Calculated properties

SrPdGe3 (No. 107) by r2SCAN => density of states within about 0.2 eV of the Fermi level 0.364 states/eV per atom, shear modulus (Hill average) 33.43 GPa, Young's modulus (Hill average) 88.01 GPa, elastic constant C11 116.9 GPa, elastic constant C12 58.63 GPa, elastic constant C13 60.99 GPa
HfAu4Ag (No. 12) by r2SCAN (remark: doubtful: it relaxed to a cell whose proportions differ from the given one's by over 8%) => density of states within about 0.2 eV of the Fermi level 0.414 states/eV per atom
TaMoCo3Cu (No. 160) by PBEsol => density of states within about 0.2 eV of the Fermi level 1.424 states/eV per atom, spin polarisation near the Fermi level 2.95 %, largest spin moment on one atom 0.154 μB
Pb2Si5C (No. 156), keeping the Sn2Si5C lattice by PBEsol => density of states within about 0.2 eV of the Fermi level 0.308 states/eV per atom
AlB4Sb3As2 (No. 160) by PBEsol => density of states within about 0.2 eV of the Fermi level 0.290 states/eV per atom
MoOBr2 (No. 12), (100) in-plane biaxial strain of +2.4% by LDA => density of states within about 0.2 eV of the Fermi level 0.395 states/eV per atom, energy relative to the unstrained cell 20.80 meV/atom, mean in-plane stress, positive in tension 6.483 GPa
SrHg5P4 (P-3m1) by PBEsol => density of states within about 0.2 eV of the Fermi level 0.242 states/eV per atom
rutile NbO2 by LDA => density of states within about 0.2 eV of the Fermi level 0.494 states/eV per atom, energy relative to the I41/a structure 19.32 meV/atom